First-principles data

Mg2In2Te5 (space group #164)
functional: rev-vdW-DF2
density: 5.17 g/cm³
energy above competing phases: 19 meV/atom

Ti8CN3 (space group #65)
functional: r2SCAN
density: 4.85 g/cm³
energy above competing phases: 0 meV/atom
cohesive energy: 6.24 eV/atom
states at Fermi level: 0.45 per eV per atom

Ba3CoN3 (space group P63/m)
functional: r2SCAN
density: 5.34 g/cm³
energy above competing phases: -12 meV/atom
cohesive energy: 4.22 eV/atom
states at Fermi level: 0.15 per eV per atom

SiAs4Se8 (space group #21)
functional: r2SCAN+rVV10
density: 2.75 g/cm³
energy above competing phases: 118 meV/atom
cohesive energy: 3.08 eV/atom

Dy2CO (space group #15)
functional: r2SCAN
density: 9.67 g/cm³
energy above competing phases: -32 meV/atom
states at Fermi level: 0.08 per eV per atom

CdI2-type silicon disulfide
functional: vdW-DF3-opt2
density: 2.82 g/cm³
energy above competing phases: 48 meV/atom
measured: SiS2 (orthorhombic, Ibam): density 2.04 g/cm³

Bi16Te3 (space group #166)
functional: r2SCAN+rVV10
density: 9.24 g/cm³
energy above competing phases: 3 meV/atom
cohesive energy: 2.61 eV/atom
states at Fermi level: 0.06 per eV per atom

CuMo2O7 (space group #13)
functional: r2SCAN+U
density: 4.00 g/cm³
energy above competing phases: 58 meV/atom

V2Ru3Si (space group #164)
functional: r2SCAN
density: 9.24 g/cm³
energy above competing phases: 14 meV/atom
cohesive energy: 6.01 eV/atom
states at Fermi level: 0.70 per eV per atom

CaCu3Mn2Ru2O12 (space group #12)
functional: r2SCAN
density: 6.22 g/cm³
energy above competing phases: 24 meV/atom
cohesive energy: 4.88 eV/atom
states at Fermi level: 0.24 per eV per atom

Y6Ir5 (space group #12)
functional: r2SCAN+rVV10
density: 10.06 g/cm³
energy above competing phases: 97 meV/atom
cohesive energy: 6.56 eV/atom
states at Fermi level: 0.449 per eV per atom

Ta4CoAs (space group #124)
functional: r2SCAN+rVV10
density: 14.85 g/cm³
energy above competing phases: 76 meV/atom
cohesive energy: 7.23 eV/atom
states at Fermi level: 0.38 per eV per atom